DFT results

monoclinic HfO2 in P21/c, No. 14, Nb(Hf)–In(Hf) complex, charge -1, spin 1/2, about C1 symmetry, nucleus: O with 1 Nb at 1.94 Å, 1 Hf at 2.10 Å and 1 In at 2.13 Å, 1.94 Å from the atom with the most spin by hybrid DFT (HSE06) (remark: the sign means little, as η is near 1) => nuclear quadrupole coupling constant of ¹⁷O -1.50 MHz, asymmetry parameter η 0.95
tetragonal SrTiO3, Os(Ti) defect, charge +1, spin 3/2, about C1 symmetry, nucleus: O with 2 Ti at 1.88 to 2.03 Å and 2 Sr at 2.68 to 2.70 Å, 4.27 Å from the atom with the most spin, mean of 2 alike by r2SCAN on HSE06 geometries (remark: some of the distortion may be the host's own) => nuclear quadrupole coupling constant of ¹⁷O -0.80 MHz, spin density integrated over the atom's Voronoi cell 0.006 electrons
alpha-Al2O3, Mg(Al)–Mg(Al) complex, charge -1, spin 1/2, about C1 symmetry, nucleus: O with 4 Al at 1.87 to 2.02 Å, 2.51 Å from the atom with the most spin by r2SCAN on HSE06 geometries (remark: the sign means little, as η is near 1) => nuclear quadrupole coupling constant of ¹⁷O -0.91 MHz
alpha-quartz GeO2 in P3121, F on O's site next to a vacancy of O, charge 0, spin 1/2, about C1 symmetry, nucleus: O with 2 Ge at 1.73 to 1.78 Å, 1.78 Å from the atom with the most spin, the lower in isotropic coupling's size of 2 such by r2SCAN on HSE06 geometries (remark: this charge is never the stable one) => nuclear quadrupole coupling constant of ¹⁷O -7.11 MHz, spin density integrated over the atom's Voronoi cell 0.046 electrons
monoclinic ZrO2 in P21/c, No. 14, C(O)–Al(Zr) complex, charge 0, spin 1/2, on the O site with 3 Zr at a mean 2.09 Å, about C1 symmetry, nucleus: O with 4 Zr at 2.12 to 2.37 Å, 2.84 Å from the atom with the most spin by r2SCAN on HSE06 geometries (remark: this charge is never the stable one) => nuclear quadrupole coupling constant of ¹⁷O -1.09 MHz, spin density integrated over the atom's Voronoi cell 0.019 electrons
rutile (TiO2), Pt(Ti) defect, charge +2, spin 1, about C1 symmetry, nucleus: O with 3 Ti at 1.92 to 1.99 Å, 2.77 Å from the atom with the most spin, mean of 2 alike by hybrid DFT (HSE06) (remark: the sign means little, as η is near 1) => nuclear quadrupole coupling constant of ¹⁷O 1.45 MHz, asymmetry parameter η 0.95
HfZrO4 in Pc, Ga on Hf's site next to N on O's site, polar orthorhombic phase, Hf and Zr in alternate (001) planes, charge -1, spin 1/2, on the O site with 2 Hf and 1 Zr at a mean 2.11 Å, about C1 symmetry, nucleus: O with 1 Hf at 2.00 Å, 1 Ga at 2.10 Å and 1 Zr at 2.11 Å, 2.7 Å from the atom with the most spin by PBEsol on HSE06 geometries (remark: this charge is never the stable one; the sign means little, as η is near 1) => nuclear quadrupole coupling constant of ¹⁷O -1.71 MHz
α-quartz SiO2 in P3221, Zr on Si's site next to Zr on Si's site, charge -1, spin 1/2, about C1 symmetry, nucleus: O with 2 Zr at 1.93 to 1.98 Å, 1.98 Å from the atom with the most spin by hybrid DFT (HSE06) (remark: a lower, rearranged state exists; the sign means little, as η is near 1) => nuclear quadrupole coupling constant of ¹⁷O -1.32 MHz, asymmetry parameter η 0.90
c-In2O3, Zr(In)–Mg(In) complex, charge +1, spin 1/2, on the In site with 6 O at a mean 2.18 Å and the In site with 6 O at a mean 2.19 Å, about C1 symmetry, nucleus: O with 1 Mg at 2.19 Å and 2 In at 2.19 to 2.29 Å, with the most spin by r2SCAN on HSE06 geometries => nuclear quadrupole coupling constant of ¹⁷O -11.3 MHz, spin density integrated over the atom's Voronoi cell 0.662 electrons
ZrSiO4 in I41/amd, F on O's site next to interstitial H, charge -1, spin 1/2, about C1 symmetry, nucleus: O with 1 Si at 1.61 Å and 2 Zr at 2.19 Å, 2.19 Å from the atom with the most spin, the lower in isotropic coupling's size of 2 such by hybrid DFT (HSE06) (remark: the sign means little, as η is near 1) => nuclear quadrupole coupling constant of ¹⁷O -2.80 MHz, asymmetry parameter η 0.93
β-Ga2O3, O(i)–Hf(Ga) complex, charge 0, spin 1/2, on the Ga site with 6 O at a mean 2.00 Å, about C1 symmetry, nucleus: O with 1 Ga at 2.00 Å, 2 O at 2.05 to 2.20 Å and 1 Hf at 2.08 Å, part of the defect and with the most spin by r2SCAN on HSE06 geometries (remark: this charge is never the stable one) => nuclear quadrupole coupling constant of ¹⁷O -7.79 MHz, spin density integrated over the atom's Voronoi cell 0.591 electrons
tetragonal Hf1 O4 Si1 in I41/amd, No. 141, Ti(Hf)–P(Si) complex, charge 0, spin 1/2, about C2v symmetry, nucleus: O with 1 Si at 1.63 Å, 1 Ti at 2.09 Å and 1 Hf at 2.21 Å, 2.09 Å from the atom with the most spin, mean of 2 alike by PBEsol on HSE06 geometries (remark: the sign means little, as η is near 1) => nuclear quadrupole coupling constant of ¹⁷O -2.50 MHz
cubic Mg1 O1 in Fm-3m, No. 225, H(i)–Ti(Mg) complex, charge -1, spin 1, about C3v symmetry, nucleus: O with 5 Mg at 2.05 to 2.12 Å and 1 Ti at 2.23 Å, 2.23 Å from the atom with the most spin, mean of 3 alike by r2SCAN on HSE06 geometries => nuclear quadrupole coupling constant of ¹⁷O -0.14 MHz, spin density integrated over the atom's Voronoi cell 0.035 electrons
Si2N2O in Cmc21, Ni on Si's site, charge 0, spin 2, about C1 symmetry, nucleus: O with 1 Si at 1.60 Å and 1 Ni at 1.77 Å, 1.77 Å from the atom with the most spin by r2SCAN on HSE06 geometries => nuclear quadrupole coupling constant of ¹⁷O -3.61 MHz, spin density integrated over the atom's Voronoi cell 0.253 electrons